Computed values

PBEsol gives orthorhombic B$_2$MnSm (space group #62) (compare: mixture) (remark: 4f moments left out) a largest moment on an atom in PBEsol of 0.00 μB.